We ran HSE on Cs1 F1 S1 Zn1 [Cmcm] and found that its calculated band gap is 3.46 eV.

When In2TeSe4 [I4/m] is calculated with r²SCAN+rVV10, the volume is 28.5 Å³ per atom.

When Bi2 Ge4 Se7 [R-3m] is calculated with r²SCAN+D4, the net magnetic moment is 0.00 μB per atom.

We ran r²SCAN on S1 Te8 [C2] and found that its density is 5.44 g/cm³, its energy above competing phases is 21 meV/atom and its cohesive energy is 2.32 eV/atom.

We ran HSE on Ag1 Co1 Ni1 O4 [P21/m] and found that its calculated least direct gap is 1.86 eV.

We ran rev-vdW-DF2 on F1 Tl1 [P-3m1] and found that its net magnetic moment is 0.00 μB per atom.

We ran rev-vdW-DF2 on N1 Na2 [Imm2] (ISPIN = 1) and found that its volume is 25.2 Å³ per atom.

When Li6TaTe3SeI3 [R3] is calculated with r²SCAN, the formation energy is -1.08 eV per atom.

When Nd2(XeF2)5(AsF6)6 [C2/m] is calculated with r²SCAN+rVV10, the shear modulus is 6 GPa and the Young's modulus is 17 GPa.

We ran r²SCAN on a (210)-oriented surface of Ru1 Si1 W1 [Pnma] and found that its surface energy is 2.43 J/m².

We ran r²SCANh on O6 Ta1 Ti1 Y1 [P3] and found that its net magnetic moment is 0.00 μB per atom.

When B1 Re1 W1 [P4/mbm] is calculated with Meep, on r²SCAN, the contrast of the mask's dense lines is 95.2 % and the mask's difference in best focus between two pitches is 5.6 nm.